Relaxed structures from a DFT study of CH3CN adsorbed on Si-terminated CoSi2(111) precovered with 5.4 N per nm²

They can include metastable forms and reference structures, such as a clean host or a free molecule. Learned potentials proposed many of the starting structures, and made any amorphous part.

A slab (Co36N6Si72), relaxed in rev-vdW-DF2 with the first 54 atoms held:
114
Lattice="11.3475 0 0 -5.6737 9.8272 0 0 0 25" pbc="T T F"
Si 0 2.184 6
Si 3.783 2.184 6
Si 7.565 2.184 6
Si -1.891 5.46 6
Si 1.891 5.46 6
Si 5.674 5.46 6
Si -3.782 8.735 6
Si 0 8.735 6
Si 3.783 8.735 6
Co 1.891 1.092 6.772
Co 5.674 1.092 6.772
Co 9.456 1.092 6.772
Co 0 4.368 6.772
Co 3.783 4.368 6.772
Co 7.565 4.368 6.772
Co -1.891 7.643 6.772
Co 1.891 7.643 6.772
Co 5.674 7.643 6.772
Si 0 0 7.544
Si 3.783 0 7.544
Si 7.565 0 7.544
Si -1.891 3.276 7.544
Si 1.891 3.276 7.544
Si 5.674 3.276 7.544
Si -3.783 6.552 7.544
Si 0 6.552 7.544
Si 3.783 6.552 7.544
Si 1.891 1.092 9.088
Si 5.674 1.092 9.088
Si 9.456 1.092 9.088
Si 0 4.368 9.088
Si 3.783 4.368 9.088
Si 7.565 4.368 9.088
Si -1.891 7.643 9.088
Si 1.891 7.643 9.088
Si 5.674 7.643 9.088
Co 0 0 9.861
Co 3.783 0 9.861
Co 7.565 0 9.861
Co -1.891 3.276 9.861
Co 1.891 3.276 9.861
Co 5.674 3.276 9.861
Co -3.783 6.552 9.861
Co 0 6.552 9.861
Co 3.783 6.552 9.861
Si 0 2.184 10.633
Si 3.783 2.184 10.633
Si 7.565 2.184 10.633
Si -1.891 5.46 10.633
Si 1.891 5.46 10.633
Si 5.674 5.46 10.633
Si -3.782 8.735 10.633
Si 0 8.735 10.633
Si 3.783 8.735 10.633
Si 7.572 0.003 12.159
Si 1.948 3.246 12.227
Si -1.882 3.273 12.179
Si 5.656 3.253 12.181
Si -3.773 6.544 12.168
Si 0.018 6.524 12.19
Si 3.794 6.547 12.176
Si -5.653 9.822 12.166
Si -1.857 9.82 12.169
Co 0.004 2.177 12.937
Co 7.57 2.197 12.938
Co 5.675 5.451 12.946
Co -3.744 8.743 12.915
Co 0.029 8.717 12.935
Co 3.784 8.748 12.915
Co -1.904 5.44 12.959
Co 1.921 5.465 12.986
Co 3.834 2.105 13.121
Si 9.455 1.095 13.706
Si 0.01 4.354 13.709
Si 3.799 4.363 13.738
Si 7.545 4.389 13.73
Si -1.875 7.636 13.676
Si 5.688 7.643 13.673
Si 5.757 1.038 13.767
Si 1.84 1.079 13.776
Si 1.919 7.649 13.773
Si 3.883 8.703 15.133
Si 7.579 2.283 15.164
Si 5.698 5.513 15.238
Si 0.036 8.65 15.197
Si -3.769 8.705 15.156
Si -0.141 2.129 15.263
Si -1.93 5.47 15.256
Si 1.905 5.53 15.309
Si 3.635 2.084 15.387
Co 3.804 4.312 16.044
Co -0.029 4.362 16.009
Co -1.863 7.697 15.993
Co 5.682 7.689 15.977
Co 1.662 1.027 16.119
Co 9.206 1.03 16.062
Co 7.454 4.33 16.105
Co 1.897 7.785 16.18
Co 6.564 0.632 16.267
Si 1.843 3.3 16.636
N 4.768 1.277 16.719
Si 9.425 3.312 16.697
Si -0.042 6.525 16.674
Si 3.861 6.445 16.814
Si 5.49 3.038 16.895
Si -3.694 6.545 16.866
Si -2.082 9.686 17.053
N 7.962 0.155 17.291
N 6.521 7.435 17.816
N 2.154 0.276 17.916
N 2.994 7.428 17.909
Si 3.552 9.038 17.97
Si -4.931 9.13 18.022
N 4.942 9.728 18.536

A slab (Co36N6Si72), relaxed in rev-vdW-DF2 with the first 54 atoms held:
114
Lattice="11.3475 0 0 -5.6737 9.8272 0 0 0 25" pbc="T T F"
Si 0 2.184 6
Si 3.783 2.184 6
Si 7.565 2.184 6
Si -1.891 5.46 6
Si 1.891 5.46 6
Si 5.674 5.46 6
Si -3.782 8.735 6
Si 0 8.735 6
Si 3.783 8.735 6
Co 1.891 1.092 6.772
Co 5.674 1.092 6.772
Co 9.456 1.092 6.772
Co 0 4.368 6.772
Co 3.783 4.368 6.772
Co 7.565 4.368 6.772
Co -1.891 7.643 6.772
Co 1.891 7.643 6.772
Co 5.674 7.643 6.772
Si 0 0 7.544
Si 3.783 0 7.544
Si 7.565 0 7.544
Si -1.891 3.276 7.544
Si 1.891 3.276 7.544
Si 5.674 3.276 7.544
Si -3.783 6.552 7.544
Si 0 6.552 7.544
Si 3.783 6.552 7.544
Si 1.891 1.092 9.088
Si 5.674 1.092 9.088
Si 9.456 1.092 9.088
Si 0 4.368 9.088
Si 3.783 4.368 9.088
Si 7.565 4.368 9.088
Si -1.891 7.643 9.088
Si 1.891 7.643 9.088
Si 5.674 7.643 9.088
Co 0 0 9.861
Co 3.783 0 9.861
Co 7.565 0 9.861
Co -1.891 3.276 9.861
Co 1.891 3.276 9.861
Co 5.674 3.276 9.861
Co -3.783 6.552 9.861
Co 0 6.552 9.861
Co 3.783 6.552 9.861
Si 0 2.184 10.633
Si 3.783 2.184 10.633
Si 7.565 2.184 10.633
Si -1.891 5.46 10.633
Si 1.891 5.46 10.633
Si 5.674 5.46 10.633
Si -3.782 8.735 10.633
Si 0 8.735 10.633
Si 3.783 8.735 10.633
Si 3.769 0.036 12.161
Si 7.586 0.046 12.19
Si 5.733 3.225 12.217
Si 9.361 3.175 12.196
Si 2.011 3.254 12.155
Si 3.779 6.519 12.192
Si 7.572 6.533 12.172
Si 0.016 6.63 12.152
Si 5.694 9.725 12.158
Co 0.047 2.053 12.802
Co 3.783 8.729 12.948
Co -0.016 8.797 12.936
Co 5.683 5.417 12.955
Co -1.859 5.46 12.972
Co -3.758 8.715 12.963
Co 3.819 2.189 13.087
Co 1.863 5.494 13.053
Si 0.005 4.221 13.153
Co 7.601 2.115 13.388
Si 5.692 7.595 13.727
Si -1.904 7.659 13.721
Si 1.904 1.068 13.76
Si 5.659 1.102 13.757
Si 9.583 1.074 13.84
Si 3.792 4.393 13.846
Si 7.561 4.374 13.752
Si 1.887 7.743 13.753
Si 0.146 2.451 15.01
Si -0.088 8.66 15.125
Co 0.09 4.745 15.206
Si -2.042 5.574 15.229
Si 3.942 8.748 15.195
Si -3.796 8.765 15.232
Si 5.73 5.436 15.276
Si 2.093 5.785 15.307
Si 3.614 2.281 15.411
Si 7.872 1.858 15.77
Co 10.086 1.175 16.115
Co 1.707 1.277 16.098
Co 7.681 4.2 16.073
Co 5.74 7.616 16.068
Co 1.733 7.848 16.142
Co 3.73 4.592 16.22
Co -1.883 7.663 16.158
N 5.038 1.848 16.369
Si -1.446 3.515 16.629
Si 1.626 3.664 16.722
Si 5.671 3.434 16.824
Si -0.064 6.398 16.818
Si 7.571 6.489 16.781
Co 5.491 0.102 16.891
N 7.342 0.6 16.958
Si 3.864 6.766 17.049
N 0.026 4.558 17.23
Si -2.449 9.601 17.202
Si -5.415 9.425 17.469
Si 3.022 9.516 17.566
N 1.77 0.31 17.926
N 2.747 7.847 17.854
N 10.169 0.391 18.012

A slab (Co36N6Si72), relaxed in rev-vdW-DF2 with the first 54 atoms held:
114
Lattice="11.3475 0 0 -5.6737 9.8272 0 0 0 25" pbc="T T F"
Si 0 2.184 6
Si 3.783 2.184 6
Si 7.565 2.184 6
Si -1.891 5.46 6
Si 1.891 5.46 6
Si 5.674 5.46 6
Si -3.782 8.735 6
Si 0 8.735 6
Si 3.783 8.735 6
Co 1.891 1.092 6.772
Co 5.674 1.092 6.772
Co 9.456 1.092 6.772
Co 0 4.368 6.772
Co 3.783 4.368 6.772
Co 7.565 4.368 6.772
Co -1.891 7.643 6.772
Co 1.891 7.643 6.772
Co 5.674 7.643 6.772
Si 0 0 7.544
Si 3.783 0 7.544
Si 7.565 0 7.544
Si -1.891 3.276 7.544
Si 1.891 3.276 7.544
Si 5.674 3.276 7.544
Si -3.783 6.552 7.544
Si 0 6.552 7.544
Si 3.783 6.552 7.544
Si 1.891 1.092 9.088
Si 5.674 1.092 9.088
Si 9.456 1.092 9.088
Si 0 4.368 9.088
Si 3.783 4.368 9.088
Si 7.565 4.368 9.088
Si -1.891 7.643 9.088
Si 1.891 7.643 9.088
Si 5.674 7.643 9.088
Co 0 0 9.861
Co 3.783 0 9.861
Co 7.565 0 9.861
Co -1.891 3.276 9.861
Co 1.891 3.276 9.861
Co 5.674 3.276 9.861
Co -3.783 6.552 9.861
Co 0 6.552 9.861
Co 3.783 6.552 9.861
Si 0 2.184 10.633
Si 3.783 2.184 10.633
Si 7.565 2.184 10.633
Si -1.891 5.46 10.633
Si 1.891 5.46 10.633
Si 5.674 5.46 10.633
Si -3.782 8.735 10.633
Si 0 8.735 10.633
Si 3.783 8.735 10.633
Si 0.021 6.595 12.125
Si 0.005 0.025 12.173
Si 3.809 0.043 12.184
Si 7.526 0.036 12.202
Si 2.026 3.23 12.191
Si 9.367 3.181 12.176
Si 5.714 3.256 12.195
Si 3.773 6.519 12.191
Si 7.496 6.595 12.157
Co -2.007 5.476 12.814
Co -0.035 8.711 12.931
Co -3.765 8.776 12.937
Co 3.748 8.76 12.893
Co 0.074 2.198 12.999
Co 5.677 5.44 12.974
Co 3.876 2.181 13.136
Co 1.907 5.409 13.05
Co 7.535 2.178 13.209
Si -0.111 4.413 13.157
Si -1.925 7.598 13.694
Si 1.88 7.665 13.74
Si 5.65 7.676 13.657
Si 1.964 1.075 13.774
Si 9.489 1.106 13.798
Si 7.568 4.394 13.827
Si 5.709 0.989 13.869
Si 3.847 4.353 13.857
Si -1.646 5.315 14.996
Si 3.785 8.738 15.144
Co 0.395 4.216 15.2
Si -0.08 8.54 15.184
Si -3.705 8.69 15.206
Si 0.191 1.927 15.281
Si 2.178 5.608 15.315
Si 5.797 5.561 15.254
Si 3.914 1.959 15.453
Si 7.744 2.228 15.613
Co 5.654 7.706 15.905
Co 9.68 1.159 16.104
Co -1.842 7.291 16.086
Co 1.769 7.669 16.097
Co 5.858 0.667 16.18
Co 1.999 0.99 16.225
Co 7.91 4.568 16.217
Co 3.894 4.54 16.304
N 5.033 2.631 16.61
Si -1.369 3.437 16.651
Si 0.093 6.068 16.663
Si -1.867 9.531 16.765
Si 1.839 3.34 16.872
N 7.655 0.96 16.96
Si 3.854 6.772 16.977
Si 5.999 3.925 17.136
Si -3.841 6.868 17.052
N 0.205 4.255 17.222
Si -5.219 9.582 17.496
Si 3.054 9.546 17.596
N 2.75 7.875 17.8
N 10.255 0.393 17.922
N 6.361 7.879 17.861

A slab (Co36N6Si72), relaxed in rev-vdW-DF2 with the first 54 atoms held:
114
Lattice="11.3475 0 0 -5.6737 9.8272 0 0 0 25" pbc="T T F"
Si 0 2.184 6
Si 3.783 2.184 6
Si 7.565 2.184 6
Si -1.891 5.46 6
Si 1.891 5.46 6
Si 5.674 5.46 6
Si -3.782 8.735 6
Si 0 8.735 6
Si 3.783 8.735 6
Co 1.891 1.092 6.772
Co 5.674 1.092 6.772
Co 9.456 1.092 6.772
Co 0 4.368 6.772
Co 3.783 4.368 6.772
Co 7.565 4.368 6.772
Co -1.891 7.643 6.772
Co 1.891 7.643 6.772
Co 5.674 7.643 6.772
Si 0 0 7.544
Si 3.783 0 7.544
Si 7.565 0 7.544
Si -1.891 3.276 7.544
Si 1.891 3.276 7.544
Si 5.674 3.276 7.544
Si -3.783 6.552 7.544
Si 0 6.552 7.544
Si 3.783 6.552 7.544
Si 1.891 1.092 9.088
Si 5.674 1.092 9.088
Si 9.456 1.092 9.088
Si 0 4.368 9.088
Si 3.783 4.368 9.088
Si 7.565 4.368 9.088
Si -1.891 7.643 9.088
Si 1.891 7.643 9.088
Si 5.674 7.643 9.088
Co 0 0 9.861
Co 3.783 0 9.861
Co 7.565 0 9.861
Co -1.891 3.276 9.861
Co 1.891 3.276 9.861
Co 5.674 3.276 9.861
Co -3.783 6.552 9.861
Co 0 6.552 9.861
Co 3.783 6.552 9.861
Si 0 2.184 10.633
Si 3.783 2.184 10.633
Si 7.565 2.184 10.633
Si -1.891 5.46 10.633
Si 1.891 5.46 10.633
Si 5.674 5.46 10.633
Si -3.782 8.735 10.633
Si 0 8.735 10.633
Si 3.783 8.735 10.633
Si 5.67 9.814 12.131
Si 7.547 0.054 12.152
Si 1.902 3.242 12.199
Si -1.881 3.286 12.183
Si 5.726 3.261 12.202
Si 0.032 6.546 12.183
Si 3.766 6.475 12.162
Si 7.567 6.525 12.186
Si -1.876 9.803 12.176
Co 3.713 8.705 12.819
Co 3.835 2.143 12.935
Co 0.039 8.749 12.933
Co -0.02 2.132 12.971
Co 1.883 5.426 12.982
Co -1.871 5.471 12.962
Co -3.795 8.738 12.99
Co 7.609 2.205 13.092
Co 5.664 5.41 13.069
Si 5.603 7.609 13.475
Si 9.465 1.041 13.699
Si 1.915 1.138 13.699
Si 3.763 4.308 13.715
Si -1.812 7.66 13.71
Si 5.706 1.095 13.774
Si 0.001 4.323 13.771
Si 7.595 4.423 13.806
Si 1.895 7.6 13.755
Si 3.786 8.73 15.028
Si -1.821 5.584 15.228
Si 0.15 8.762 15.217
Si -3.404 8.852 15.193
Si -0.067 2.153 15.293
Si 3.862 2.163 15.256
Si 1.793 5.471 15.316
Si 7.71 2.305 15.352
Si 5.867 5.72 15.433
Co 5.918 8.1 15.578
Co 1.89 1.083 16.032
Co 3.768 4.343 16.003
Co 5.828 1.101 16.132
Co -0.071 4.25 16.1
Co 1.929 7.638 16.095
Co -1.69 7.77 16.079
Co 7.718 4.526 16.223
Si 1.96 3.24 16.562
Si 3.866 0.139 16.744
Co 9.473 2.352 16.739
Si 5.748 3.331 16.662
N 7.718 1.141 16.767
N 4.656 5.774 16.766
Si 0.033 6.519 16.905
Si -3.762 6.963 16.871
Si 3.137 9.704 17.169
Si 0.397 0.028 17.275
Si 4.482 7.371 17.272
N 10.216 0.751 17.632
N 6.121 8.036 17.631
Si -1.854 4.333 17.689
N 3.024 8.099 17.796
N -0.385 5.186 17.919

A slab (C2Co36H3N7Si72), relaxed in rev-vdW-DF2 with the first 54 atoms held:
120
Lattice="11.3475 0 0 -5.6737 9.8272 0 0 0 27.5" pbc="T T F"
Si 0 2.184 6
Si 3.783 2.184 6
Si 7.565 2.184 6
Si -1.891 5.46 6
Si 1.891 5.46 6
Si 5.674 5.46 6
Si -3.782 8.735 6
Si 0 8.735 6
Si 3.783 8.735 6
Co 1.891 1.092 6.772
Co 5.674 1.092 6.772
Co 9.456 1.092 6.772
Co 0 4.368 6.772
Co 3.783 4.368 6.772
Co 7.565 4.368 6.772
Co -1.891 7.643 6.772
Co 1.891 7.643 6.772
Co 5.674 7.643 6.772
Si 0 0 7.544
Si 3.783 0 7.544
Si 7.565 0 7.544
Si -1.891 3.276 7.544
Si 1.891 3.276 7.544
Si 5.674 3.276 7.544
Si -3.783 6.552 7.544
Si 0 6.552 7.544
Si 3.783 6.552 7.544
Si 1.891 1.092 9.088
Si 5.674 1.092 9.088
Si 9.456 1.092 9.088
Si 0 4.368 9.088
Si 3.783 4.368 9.088
Si 7.565 4.368 9.088
Si -1.891 7.643 9.088
Si 1.891 7.643 9.088
Si 5.674 7.643 9.088
Co 0 0 9.861
Co 3.783 0 9.861
Co 7.565 0 9.861
Co -1.891 3.276 9.861
Co 1.891 3.276 9.861
Co 5.674 3.276 9.861
Co -3.783 6.552 9.861
Co 0 6.552 9.861
Co 3.783 6.552 9.861
Si 0 2.184 10.633
Si 3.783 2.184 10.633
Si 7.565 2.184 10.633
Si -1.891 5.46 10.633
Si 1.891 5.46 10.633
Si 5.674 5.46 10.633
Si -3.782 8.735 10.633
Si 0 8.735 10.633
Si 3.783 8.735 10.633
Si 3.822 0.009 12.185
Si 7.581 0.006 12.154
Si -1.882 3.274 12.172
Si 1.894 3.254 12.197
Si 5.708 3.267 12.196
Si 3.793 6.508 12.17
Si -3.771 6.556 12.183
Si 0.033 6.557 12.186
Si -5.661 9.804 12.156
Co -1.864 5.469 12.93
Co 0.051 8.75 12.941
Co 3.782 8.7 12.888
Co -3.754 8.763 12.929
Co -0.009 2.141 12.96
Co 3.81 2.178 12.962
Co 7.595 2.174 13.022
Co 1.893 5.439 12.985
Co 5.684 5.446 13.002
Si 5.681 1.1 13.748
Si 9.467 1.062 13.705
Si 0.001 4.32 13.743
Si 3.787 4.357 13.715
Si 7.595 4.402 13.721
Si 5.715 7.639 13.674
Si -1.862 7.687 13.688
Si 1.903 1.113 13.75
Si 1.896 7.612 13.779
Si 3.811 8.7 15.071
Si -1.858 5.541 15.163
Si -3.77 8.802 15.224
Si 0.08 8.763 15.224
Si -0.104 2.151 15.284
Si 3.796 2.211 15.279
Si 7.591 2.29 15.263
Si 1.725 5.465 15.31
Si 5.745 5.5 15.334
Co 3.755 4.474 16.017
Co 5.768 7.668 15.951
Co -1.813 7.755 15.989
Co 1.812 1.121 16.105
Co 5.711 1.103 16.087
Co -0.133 4.241 16.081
Co 7.672 4.433 16.136
Co 1.814 7.598 16.12
N 4.477 6.197 16.544
N 7.605 1.117 16.623
Co 9.371 2.402 16.64
Si 1.959 3.293 16.613
Si 3.754 0.093 16.654
Si 5.666 3.331 16.679
Si -3.61 6.637 16.652
Si -0.092 6.531 16.852
Si 3.049 9.74 17.086
Si 0.222 0.037 17.333
N 10.072 0.873 17.566
Si -1.931 4.327 17.649
Si 4.211 7.348 17.825
N 2.731 8.223 17.807
N -0.463 5.201 17.918
N 5.677 8.246 17.922
H 1.061 4.788 19.332
N 3.826 6.204 19.26
C 3.01 5.445 19.595
H 2.23 3.533 19.908
C 1.938 4.589 20.004
H 1.655 4.812 21.044

A slab (C2Co36H3N7Si72), relaxed in rev-vdW-DF2 with the first 54 atoms held:
120
Lattice="11.3475 0 0 -5.6737 9.8272 0 0 0 27.5" pbc="T T F"
Si 0 2.184 6
Si 3.783 2.184 6
Si 7.565 2.184 6
Si -1.891 5.46 6
Si 1.891 5.46 6
Si 5.674 5.46 6
Si -3.782 8.735 6
Si 0 8.735 6
Si 3.783 8.735 6
Co 1.891 1.092 6.772
Co 5.674 1.092 6.772
Co 9.456 1.092 6.772
Co 0 4.368 6.772
Co 3.783 4.368 6.772
Co 7.565 4.368 6.772
Co -1.891 7.643 6.772
Co 1.891 7.643 6.772
Co 5.674 7.643 6.772
Si 0 0 7.544
Si 3.783 0 7.544
Si 7.565 0 7.544
Si -1.891 3.276 7.544
Si 1.891 3.276 7.544
Si 5.674 3.276 7.544
Si -3.783 6.552 7.544
Si 0 6.552 7.544
Si 3.783 6.552 7.544
Si 1.891 1.092 9.088
Si 5.674 1.092 9.088
Si 9.456 1.092 9.088
Si 0 4.368 9.088
Si 3.783 4.368 9.088
Si 7.565 4.368 9.088
Si -1.891 7.643 9.088
Si 1.891 7.643 9.088
Si 5.674 7.643 9.088
Co 0 0 9.861
Co 3.783 0 9.861
Co 7.565 0 9.861
Co -1.891 3.276 9.861
Co 1.891 3.276 9.861
Co 5.674 3.276 9.861
Co -3.783 6.552 9.861
Co 0 6.552 9.861
Co 3.783 6.552 9.861
Si 0 2.184 10.633
Si 3.783 2.184 10.633
Si 7.565 2.184 10.633
Si -1.891 5.46 10.633
Si 1.891 5.46 10.633
Si 5.674 5.46 10.633
Si -3.782 8.735 10.633
Si 0 8.735 10.633
Si 3.783 8.735 10.633
Si 3.822 0.009 12.185
Si 7.581 0.006 12.154
Si -1.883 3.274 12.172
Si 1.894 3.253 12.197
Si 5.708 3.267 12.196
Si 3.793 6.508 12.17
Si -3.771 6.556 12.183
Si 0.033 6.557 12.186
Si -5.661 9.804 12.156
Co -1.864 5.468 12.93
Co 0.05 8.75 12.941
Co 3.781 8.7 12.888
Co -3.754 8.763 12.929
Co -0.01 2.14 12.961
Co 3.809 2.178 12.962
Co 7.595 2.174 13.022
Co 1.892 5.439 12.985
Co 5.684 5.445 13.002
Si 5.68 1.1 13.748
Si 9.466 1.062 13.705
Si 0.001 4.32 13.744
Si 3.787 4.356 13.715
Si 7.595 4.402 13.721
Si 5.714 7.639 13.673
Si -1.862 7.687 13.688
Si 1.902 1.113 13.751
Si 1.896 7.612 13.779
Si 3.81 8.7 15.071
Si -1.859 5.541 15.163
Si -3.77 8.802 15.224
Si 0.079 8.764 15.224
Si -0.105 2.15 15.285
Si 3.796 2.21 15.28
Si 7.59 2.29 15.263
Si 1.724 5.466 15.31
Si 5.744 5.5 15.335
Co 3.754 4.474 16.016
Co 5.767 7.669 15.95
Co -1.814 7.754 15.989
Co 1.811 1.12 16.105
Co 5.711 1.103 16.088
Co -0.134 4.241 16.081
Co 7.671 4.433 16.136
Co 1.813 7.599 16.12
N 4.477 6.197 16.544
N 7.605 1.117 16.623
Co 9.37 2.402 16.641
Si 1.958 3.293 16.611
Si 3.753 0.093 16.655
Si 5.666 3.33 16.68
Si -3.611 6.637 16.652
Si -0.092 6.531 16.851
Si 3.048 9.74 17.087
Si 0.221 0.038 17.333
N 10.07 0.872 17.566
Si -1.932 4.327 17.649
Si 4.211 7.348 17.826
N 2.73 8.222 17.807
N -0.464 5.201 17.918
N 5.677 8.246 17.921
H 1.056 4.789 19.326
N 3.825 6.203 19.259
C 3.007 5.445 19.591
H 2.225 3.532 19.898
C 1.934 4.589 19.997
H 1.65 4.81 21.037

A slab (C2Co36H3N7Si72), relaxed in rev-vdW-DF2 with the first 54 atoms held:
120
Lattice="11.3475 0 0 -5.6737 9.8272 0 0 0 27.5" pbc="T T F"
Si 0 2.184 6
Si 3.783 2.184 6
Si 7.565 2.184 6
Si -1.891 5.46 6
Si 1.891 5.46 6
Si 5.674 5.46 6
Si -3.782 8.735 6
Si 0 8.735 6
Si 3.783 8.735 6
Co 1.891 1.092 6.772
Co 5.674 1.092 6.772
Co 9.456 1.092 6.772
Co 0 4.368 6.772
Co 3.783 4.368 6.772
Co 7.565 4.368 6.772
Co -1.891 7.643 6.772
Co 1.891 7.643 6.772
Co 5.674 7.643 6.772
Si 0 0 7.544
Si 3.783 0 7.544
Si 7.565 0 7.544
Si -1.891 3.276 7.544
Si 1.891 3.276 7.544
Si 5.674 3.276 7.544
Si -3.783 6.552 7.544
Si 0 6.552 7.544
Si 3.783 6.552 7.544
Si 1.891 1.092 9.088
Si 5.674 1.092 9.088
Si 9.456 1.092 9.088
Si 0 4.368 9.088
Si 3.783 4.368 9.088
Si 7.565 4.368 9.088
Si -1.891 7.643 9.088
Si 1.891 7.643 9.088
Si 5.674 7.643 9.088
Co 0 0 9.861
Co 3.783 0 9.861
Co 7.565 0 9.861
Co -1.891 3.276 9.861
Co 1.891 3.276 9.861
Co 5.674 3.276 9.861
Co -3.783 6.552 9.861
Co 0 6.552 9.861
Co 3.783 6.552 9.861
Si 0 2.184 10.633
Si 3.783 2.184 10.633
Si 7.565 2.184 10.633
Si -1.891 5.46 10.633
Si 1.891 5.46 10.633
Si 5.674 5.46 10.633
Si -3.782 8.735 10.633
Si 0 8.735 10.633
Si 3.783 8.735 10.633
Si 3.823 0.011 12.181
Si 7.564 0.017 12.157
Si -1.876 3.278 12.173
Si 1.902 3.26 12.203
Si 5.714 3.264 12.192
Si -3.78 6.545 12.184
Si 3.79 6.508 12.173
Si 0.027 6.554 12.188
Si 5.674 9.813 12.152
Co -1.872 5.468 12.929
Co 0.043 8.746 12.944
Co 3.758 8.709 12.881
Co -3.759 8.766 12.908
Co -0.002 2.15 12.964
Co 3.822 2.177 12.964
Co 7.609 2.181 13.026
Co 1.893 5.449 12.992
Co 5.677 5.435 13.021
Si 5.699 7.64 13.648
Si 1.911 1.116 13.735
Si 9.477 1.062 13.693
Si 0.003 4.333 13.75
Si 3.779 4.349 13.731
Si 7.593 4.398 13.741
Si -1.871 7.691 13.689
Si 5.7 1.096 13.767
Si 1.879 7.616 13.799
Si 3.802 8.685 15.062
Si -1.889 5.547 15.164
Si -3.807 8.782 15.18
Si 0.039 8.757 15.242
Si -0.091 2.16 15.293
Si 3.812 2.183 15.269
Si 7.559 2.283 15.274
Si 1.731 5.483 15.329
Si 5.76 5.487 15.366
Co 5.743 7.683 15.907
Co 3.744 4.429 16.023
Co -1.864 7.765 15.983
Co 1.836 1.103 16.073
Co 5.773 1.069 16.108
Co -0.129 4.262 16.072
Co 1.803 7.615 16.143
Co 7.647 4.417 16.169
N 7.734 1.082 16.581
Si 1.933 3.274 16.596
N 4.519 6.116 16.616
Co 9.379 2.371 16.651
Si 5.62 3.307 16.749
Si -3.627 6.638 16.7
Si 3.716 0.062 16.771
Si -0.118 6.585 16.884
Si 3.118 9.706 17.122
Si 0.29 0.057 17.333
N 10.128 0.849 17.602
Si -1.924 4.327 17.605
Si 4.294 7.407 17.703
N 4.792 0.771 17.948
N -0.491 5.222 17.881
N 2.787 8.176 17.853
N 5.808 8.223 17.874
C 5.498 1.857 18.103
H 7.282 2.611 19.061
C 6.398 2.006 19.302
H 6.706 1.02 19.68
H 5.838 2.531 20.094

A slab (C2Co36H3N7Si72), relaxed in rev-vdW-DF2 with the first 54 atoms held:
120
Lattice="11.3475 0 0 -5.6737 9.8272 0 0 0 27.5" pbc="T T F"
Si 0 2.184 6
Si 3.783 2.184 6
Si 7.565 2.184 6
Si -1.891 5.46 6
Si 1.891 5.46 6
Si 5.674 5.46 6
Si -3.782 8.735 6
Si 0 8.735 6
Si 3.783 8.735 6
Co 1.891 1.092 6.772
Co 5.674 1.092 6.772
Co 9.456 1.092 6.772
Co 0 4.368 6.772
Co 3.783 4.368 6.772
Co 7.565 4.368 6.772
Co -1.891 7.643 6.772
Co 1.891 7.643 6.772
Co 5.674 7.643 6.772
Si 0 0 7.544
Si 3.783 0 7.544
Si 7.565 0 7.544
Si -1.891 3.276 7.544
Si 1.891 3.276 7.544
Si 5.674 3.276 7.544
Si -3.783 6.552 7.544
Si 0 6.552 7.544
Si 3.783 6.552 7.544
Si 1.891 1.092 9.088
Si 5.674 1.092 9.088
Si 9.456 1.092 9.088
Si 0 4.368 9.088
Si 3.783 4.368 9.088
Si 7.565 4.368 9.088
Si -1.891 7.643 9.088
Si 1.891 7.643 9.088
Si 5.674 7.643 9.088
Co 0 0 9.861
Co 3.783 0 9.861
Co 7.565 0 9.861
Co -1.891 3.276 9.861
Co 1.891 3.276 9.861
Co 5.674 3.276 9.861
Co -3.783 6.552 9.861
Co 0 6.552 9.861
Co 3.783 6.552 9.861
Si 0 2.184 10.633
Si 3.783 2.184 10.633
Si 7.565 2.184 10.633
Si -1.891 5.46 10.633
Si 1.891 5.46 10.633
Si 5.674 5.46 10.633
Si -3.782 8.735 10.633
Si 0 8.735 10.633
Si 3.783 8.735 10.633
Si 0.027 0.011 12.144
Si 7.544 0.049 12.189
Si 1.965 3.291 12.179
Si 9.386 3.252 12.218
Si 0.015 6.542 12.175
Si 7.553 6.5 12.195
Si 3.814 6.554 12.168
Si -1.826 9.807 12.167
Si 5.731 3.234 12.25
Co 0.019 2.234 12.841
Co 1.943 5.484 12.938
Co -3.728 8.72 12.88
Co 0.029 8.728 12.947
Co 3.765 8.782 12.865
Co 3.819 2.122 12.974
Co -1.908 5.443 12.98
Co 5.653 5.44 13.079
Co 7.568 2.125 13.314
Si 1.884 1.09 13.64
Si 5.676 7.667 13.592
Si 3.773 4.294 13.732
Si 0.021 4.42 13.66
Si -1.846 7.611 13.727
Si 1.918 7.655 13.729
Si 9.554 1.105 13.777
Si 7.564 4.374 13.833
Si 5.637 1.046 13.9
Si 0.117 2.319 15.035
Si -3.556 8.749 15.094
Si 3.797 8.757 15.078
Si 1.919 5.515 15.225
Si 0.044 8.618 15.205
Si 3.674 1.96 15.328
Si -1.92 5.441 15.337
Si 5.755 5.656 15.446
Si 7.907 1.942 15.698
Co 5.796 8.116 15.765
Co 1.613 0.976 15.963
Co 3.708 4.169 16.015
Co 0.062 4.39 15.96
Co 10.176 0.91 16.071
Co 1.92 7.648 16.081
Co -1.846 7.698 16.139
Co 5.484 0.82 16.334
Co 7.53 4.362 16.267
Si 5.652 3.094 16.566
Si 1.848 3.198 16.608
Si -0.004 6.504 16.693
Si -1.672 3.235 16.806
N 4.536 5.626 16.779
Si -3.875 6.803 16.847
N 7.366 0.764 16.968
Si -2.224 9.78 17.078
Si 4.378 7.215 17.301
Si 3.025 9.654 17.553
Si -5.261 9.559 17.701
N 6.052 7.757 17.781
N 2.914 7.949 17.804
N 1.985 0.371 17.902
N 10.23 0.45 18.042
C 7.942 4.078 18.227
N 9.041 3.473 18.457
H 5.984 4.511 19.07
C 7.046 4.55 19.346
H 7.283 5.604 19.572
H 7.238 3.95 20.249
